First-principles data

## orthorhombic CuBiTe2 [Pnma, No. 62]
HSE06+D3(BJ) results
theoretical minimum direct energy gap: 1.121 eV

## NaCl-type rubidium chloride
HSE06@PBE results
theoretical minimum direct energy gap: 6.118 eV
measured: band gap 8.2 eV (NaCl type)

## tetragonal lead titanate
HSE03 results
theoretical minimum direct energy gap: 3.305 eV

## tetragonal K2Mg2SbBi [P4mm, No. 99]
GW (G₀W₀@PBE) results
theoretical minimum direct energy gap: 1.117 eV